O vacancy near the SiO2/4H-SiC(1-100) interface, 2.0 Å into the amorphous SiO2 from interface 1, at a site bonded to 2 Si by DFT-HSE06 (remark: one site in one model) -> net spin magnetic moment in charge state 0 0.00 Bohr magnetons, d_min(Si–Si) across the vacancy, q = 0 2.48 Å
the reaction TiCpCl3* → Ti(cyclo[CCHCHCHCH])Cl3* + H* on Al-terminated γ-TiAl(110) precovered with 7.3 Cl per nm², 1.37 nm² cell by harmonic transition-state theory on RPBE//rev-vdW-DF2 (remark: the surface itself rearranges; may include the slab's own magnetism; the layer rearranges into a lower form than its reference; counts from the reactant's rearranged layer; the top may be too high, as its layer is in a higher form than the reactant's; the search may have missed a lower arrangement of the layer; may include a further rebuilding of the surface; the layer is metastable; may be too fast, as any rise to the separated fragments isn't counted; the reactant is unbound in this method, so this means little) -> log₁₀ of the forward rate constant kf (s⁻¹) at 200 °C -10.1, log₁₀ of the forward rate constant kf (s⁻¹) at 300 °C -6.2, log₁₀ of the forward rate constant kf (s⁻¹) at 400 °C -3.4